Compound; Space group; Case; Method; Remark; Result
Fe2SnBiO6; R3; neutral Bi-on-Sn antisite, 40-atom cell; r²SCAN; "not the ground state; doubtful: the run may have ended in a false, metastable or unconverged electronic or spin state"; density of states within about 0.4 eV of the Fermi level 0.307 states/eV per atom
trigonal Si5C3; P3m1; -; rMS-RPBEl; -; density of states within about 0.4 eV of the Fermi level 0.192 states/eV per atom
tetragonal SrMgPd5P2; P4/mmm; Se(P), 1 out of 8; PBEsol; -; density of states within about 0.4 eV of the Fermi level 0.350 states/eV per atom
orthorhombic Cu3InO6; Cmmm; -; PBEsol+U; -; "density of states within about 0.4 eV of the Fermi level 0.317 states/eV per atom; spin polarisation near the Fermi level -11.16 %; largest spin moment on one atom 0.863 μB"
tetragonal ordered Hf0.5Zr0.5PdCuIn; P-4m2; -; mTASK; -; density of states within about 0.4 eV of the Fermi level 0.364 states/eV per atom
hexagonal Ca3Sn; P6_3/mmc; -; r²SCAN; -; density of states within about 0.4 eV of the Fermi level 0.379 states/eV per atom
tetragonal Hf3CN2; P4/mmm; -; r²SCAN; -; density of states within about 0.4 eV of the Fermi level 0.239 states/eV per atom
tetragonal YScInAl; P4mm; neutral Y(In), 32 atoms per supercell; r²SCAN; -; density of states within about 0.4 eV of the Fermi level 0.676 states/eV per atom
tetragonal BaIr2Sn2; I4/mmm; neutral V(Sn), 25 atoms per supercell; PBEsol; -; density of states within about 0.4 eV of the Fermi level 0.556 states/eV per atom
trigonal HfTa3Nb2N6; P3m1; neutral Hf(Ta) (site 3 of 3), 48 atoms per supercell; PBEsol; -; density of states within about 0.4 eV of the Fermi level 0.230 states/eV per atom
tetragonal IrGa4Al; I4/mcm; Sn(Ga), 1 out of 16; r²SCAN; doubtful; density of states within about 0.4 eV of the Fermi level 0.319 states/eV per atom
monoclinic TaSn3S8; P2/m; Se(S) (site 1 of 4), 1 out of 16; r2SCAN+D3(BJ); -; density of states within about 0.4 eV of the Fermi level 0.165 states/eV per atom
trigonal Ba3Sc2HfO9; P-3m1; neutral Hf(Sc), 30 atoms per supercell; SCAN; -; density of states within about 0.4 eV of the Fermi level 0.710 states/eV per atom
TiPtAl; P63/mmc; neutral Pt vacancy, 36-atom cell; PBEsol; -; density of states within about 0.4 eV of the Fermi level 0.743 states/eV per atom
hexagonal Zr5Ga4; P6_3/mcm; Pb(Ga) (8-fold site), 1 out of 16; HSE06; -; density of states within about 0.4 eV of the Fermi level 0.718 states/eV per atom
A15 niobium-germanium; -; Ta(Ge), 1 out of 8; optB88-vdW; -; density of states within about 0.4 eV of the Fermi level 0.974 states/eV per atom
trigonal Sc9In3O2; P-3m1; -; SG4; -; density of states within about 0.4 eV of the Fermi level 0.905 states/eV per atom
Ti4C3S; P63/mmc; -; vdW-DF3-opt2; -; density of states within about 0.4 eV of the Fermi level 0.279 states/eV per atom
Ag9ZnIn2; P4/mmm; neutral In vacancy, 24-atom cell; HSE03; -; density of states within about 0.4 eV of the Fermi level 0.255 states/eV per atom
monoclinic CaY2Rh9; C2/m; neutral C(i), 36 atoms per supercell; HSE06; -; density of states within about 0.4 eV of the Fermi level 0.602 states/eV per atom
NiAl8; I4/mmm; neutral Ni-on-Al antisite (next to 11 Al and 1 Ni), 27-atom cell; HISS; -; density of states within about 0.4 eV of the Fermi level 0.337 states/eV per atom
Hf2Zr2CN; Cmmm; Se substituting for N, 1 in 4; HSE06; -; density of states within about 0.4 eV of the Fermi level 0.374 states/eV per atom
rhombohedral platinum sesquisulfide; R-3m; -; MS1; -; density of states within about 0.4 eV of the Fermi level 0.215 states/eV per atom
La5Ag3; P4/mmm; Y substituting for La (next to 8 Ag and 6 La), 1 in 20; r2SCAN+SOC; -; density of states within about 0.4 eV of the Fermi level 1.137 states/eV per atom
cubic V3W5; Im-3m; -; mBEEF; -; density of states within about 0.4 eV of the Fermi level 0.629 states/eV per atom
hexagonal Hf5ZrO6; P-6; -; PBEsol; -; "density of states within about 0.4 eV of the Fermi level 0.064 states/eV per atom; shear modulus (Hill average) 133.5 GPa; Young's modulus (Hill average) 334.1 GPa; highest zone-centre vibration of the computed cell 550.2 cm⁻¹; energy of mixing from ZrO and HfO in the P-62m structure -3.598 meV/atom; Poisson's ratio (Hill average) 0.251"
trigonal CdSb2; P-3m1; -; BEEF-vdW; -; density of states within about 0.4 eV of the Fermi level 0.453 states/eV per atom
Pd3PtNi6; Pm; -; HSE06; doubtful: the cells may be in different spin or electronic states, so their differences needn't come from the stated change; "density of states within about 0.4 eV of the Fermi level 0.299 states/eV per atom; spin polarisation near the Fermi level -22.17 %; largest spin moment on one atom 1.325 μB"
rhombohedral ordered Sr0.375Ca0.625; R-3m; -; HSE06; -; density of states within about 0.4 eV of the Fermi level 0.911 states/eV per atom
Nb2Mo2AlC3; P63/mmc; P substituting for C (next to 3 Mo and 3 Nb), 16.7% P; PBEsol; -; density of states within about 0.4 eV of the Fermi level 0.528 states/eV per atom
TiRu3RhAl3; P4mm; -; optB88-vdW; -; density of states within about 0.4 eV of the Fermi level 0.541 states/eV per atom
triclinic Mo3VS3Te5; P1; W(Mo) (site 1 of 3), 1 out of 6; optB88-vdW; -; density of states within about 0.4 eV of the Fermi level 0.331 states/eV per atom